Simulation summary

hydroxylated m-HfO$_2$($\bar{1}$11) slab with 2.3 singly coordinated and 2.3 bridge-bonded OH groups per nm² of surface, Zn atom (bonded to 2 C, and to 2 O of the surface) of intact adsorbed ZnEt2, coverage 0.76 per nm²; HSE06 ΔSCF on r2SCAN+rVV10 geometries (remark: its lab check passed, but had no case like this; its calibration, in a metal, may not carry over); core-level Zn 2p3/2 binding energy (from the vacuum level of the adsorbate-free surface, calibrated to one measured line) 1026.19 eV
native oxide of tungsten, modeled as amorphous WO$_3$ with 4.1 OH per nm², reaction O-[C3H9Si]* + MoO2Cl2 → O-MoOCl2(O[C3H9Si])* at a full inhibitor layer of (dimethylamino)trimethylsilane (bound by SiMe3(NMe2) + H* → SiC3H9* + C2H7N; 2.7 per nm²), 1.46 nm² cell, gas at 10 Pa; transition-state theory on optB88-vdW//r2SCAN+rVV10 (remark: not checked against measurements; one patch of a glass that a learned potential made; with estimated vibrations); log10 of the rate constant of the reaction from the adsorbed state in s⁻¹ (400 °C) -1.5
the gas-phase reaction Rh(allyl)3 + NH3 → Rh(allyl)2(NH2) + propene; PBE0-D3(BJ); magnitude of the transition state's imaginary frequency 1374 cm-1; N-H distance in the transition state (breaking bond) 1.373 Å; Rh-C distance in the transition state (breaking bond) 2.430 Å; C-H distance in the transition state (forming bond) 1.350 Å; Rh-N distance in the transition state (forming bond) 2.101 Å
V_O in a-In-Ga-Zn-O (In:Ga:Zn = 4:2:3), 168-atom sample no. 2; HISS + transition-state theory with r2SCAN prefactors (remark: a learned potential made the glass; not checked against measurements); log10 of the defect's diffusivity in cm²/s (charge +2, at 100 °C) -20.3; log10 of the defect's diffusivity in cm²/s (charge +2, at 200 °C) -16.2; log10 of the defect's diffusivity in cm²/s (charge +2, at 300 °C) -13.6; log10 of the defect's diffusivity in cm²/s (charge +2, at 400 °C) -11.8
TaC [Fm$\bar{3}$m], one O atom captured by the Ta monovacancy, O next to 5 Ta, host C displaced off the lattice sites, including the vacancy's formation, O taken from O2 gas, removed Ta referred to the pure element; PBEsol on rescaled r2SCAN geometries (remark: not checked against measurements); solution energy (without zero-point energy) 2.69 eV; solution energy (with zero-point energy from r2SCAN) 2.70 eV
tetragonal (P42/nmc) ZrO$_2$:Ga with Ga at a cation-site fraction of 12.5% and compensating V_O at an O-site fraction of 3.12%, clamped to the polar phase's (111) plane at -2% biaxial strain, in its own lowest orientation, one quasi-random Zr28Ga4O62 cell; r2SCAN+rVV10 (remark: the tetragonal cell is distorted, and is tetragonal only on average); effective coordination number of Ga 4.2; mean bond length of Ga 1.885 Å; effective coordination number of Zr 6.7; mean bond length of Zr 2.142 Å; effective coordination number of O 3.2; mean bond length of O 2.105 Å
one Nb atom on free-standing pristine monolayer 1T-HfS2; HSE06+rVV10 on r2SCAN+rVV10 geometries (remark: the same calculation in r2SCAN+rVV10 missed its lab check; may not be converged); binding energy (at its deepest site, against the free atom, positive if bound) 4.51 eV; energy relative to the free atom (at the transition state for passing through) -1.33 eV
SiMe3Cl adsorbed on fluorinated anatase TiO2(101), with 5.2 terminal F and 5.2 bridging F per nm², coverage 0.86 per nm², intact; rev-vdW-DF2//r2SCAN+rVV10 (remark: not checked against measurements); adsorption energy (negative if bound) -0.31 eV
Si-N cleavage reaction in the SiN_x wet etch by aqueous H$_3$PO$_4$ (model cluster Si(NH$_2$)$_2$(OH)-N(SiH$_3$)$_2$), 3 further explicit waters, etchant at 1 mol/L, associative path; ωB97M-V/SMD//B3LYP-D4 (remark: this method missed its lab check; probably overstates the barrier, as another protonated group would leave first; ωB97M-V's Si-N barriers are far below those from measured etch rates); gas-phase electronic part of the Gibbs energy barrier at 25 °C 29.2 kJ/mol; continuum solvation part of the Gibbs energy barrier at 25 °C 37.9 kJ/mol; zero-point part of the Gibbs energy barrier at 25 °C -15.2 kJ/mol; thermal enthalpy part of the Gibbs energy barrier at 25 °C -1.9 kJ/mol; entropic (-TΔS) part of the Gibbs energy barrier at 25 °C 5.2 kJ/mol
wurtzite GaN with Gd on 16.7% of the cation sites, (0001) film at -1% biaxial strain, one quasi-random Ga40Gd8N48 cell, uniform polarization reversal through the layered hexagonal structure; r2SCAN+rVV10 (remark: 4f levels left out); volume per cation site (at the transition state) 24.67 Å³; c/a ratio (at the transition state) 1.649; calculated band gap (at the transition state) 2.0 eV
PF$_2$⁺ + H + 2e⁻ channel in electron ionization of gaseous PHF$_2$; CCSD(T)//ωB97X-D3(BJ) (remark: not checked against measurements); thermochemical threshold energy at 0 K 12.00 eV
amorphous InGaZnO_x (In/Ga/Zn molar ratio 2/1/1), In atom (bonded to 5 O and 1 H; to 6 O without the defect; 1.98 Å from the defect) at an O vacancy holding one H (charge -1; as H on metal; the missing O was bonded to 2 In and 2 Zn; nearest metals Zn at 1.5 Å, In at 2.1 Å, In at 2.2 Å, Zn at 2.4 Å and In at 3.4 Å); HSE06 on r2SCAN geometries (remark: such values missed their lab check, which had only other elements; a learned potential made the glass; it may ionize in a larger cell; metals trap two of the electrons, and in HSE06 such forms are almost never as stable as charge +1); quadrupole coupling C_Q of ¹¹⁵In -133 MHz